Simulation summary

Within r2SCAN+rVV10 on rescaled r2SCAN geometries, a F interstitial (F<sub>i</sub>) in pentatitanium trisilicide [P6<sub>3</sub>/mcm] (ground-state site, F–Ti coordination number 6, fluorine uptake from HF with H<sub>2</sub> evolution) (remark: not checked against measurements) is found to have a solution energy (without zero-point energy) of -1.55 eV and a solution energy (with zero-point energy from r2SCAN) of -1.62 eV.

Within r2SCAN+rVV10, a short-circuited Pt(111)/Hf<sub>0.5</sub>Zr<sub>0.5</sub>O<sub>2</sub>(111)/Pt(111) capacitor with the film in the ferroelectric Pca2_1 phase (6 cation planes thick, ordered alloy, fcc Pt strained to fit the film, abrupt single-domain model, polarization counted from cubic fluorite, with Nb in place of all the outermost cations and 1/2 O added for each outermost cation at its top interface) (remark: not checked against measurements; an electrode reconstructed; rough, as the potential in the film isn't linear; such voltages were far off in lab checks, mostly with the wrong sign) is found to have a built-in voltage (top electron barrier minus bottom, at zero displacement field) of -0.51 V.

an N dangling bond backed by two Si, with the N replaced by S, near the interface of Si<sub>3</sub>N<sub>4</sub> on polar GaN (2.5 Å into amorphous Si<sub>3</sub>N<sub>4</sub> from interface 2 (N face, (000-1), of GaN)) was studied in r2SCAN (remark: one site in one model; shallow levels aren't counted), where its stable charge with the Fermi level at the VBM of GaN equals 2 e and its stable charge with the Fermi level at the CBM of GaN equals 0.00 e.

Cleavage through a sheet of Ru on Ti sites in the (100) plane of TiN [Fm-3m] (2.79 Ru per nm² or 1 per 4 primitive cells of the plane, neutral cell, cut between atomic planes 2.12 Å apart, with Ti and N outermost on both sides) was studied in r2SCAN, where its largest atomic magnetic moment (at a rigid opening of 0.9 Å) equals 0.50 μB, its largest atomic magnetic moment (at a rigid opening of 1.4 Å) equals 0.50 μB, its largest atomic magnetic moment (at a rigid opening of 2.2 Å) equals 0.52 μB and its largest atomic magnetic moment (rigidly separated, far apart) equals 0.64 μB.